{"formula": "LaP", "sg": "P63/mmc, No. 194", "case": "(11-24) surface plane", "xc": "DFT (r2SCAN)", "surface energy [J/m2]": 0.8}